First-principles data

With PET-MAD-S 1.6 (machine-learned potential), we obtain for cubic ZrC (remark: without LO-TO splitting) a highest zone-center phonon of 395 cm⁻¹. Experimentally, it has a zone-centre TO phonon of 13 THz (zone-centre optical mode, TO and LO not distinguished).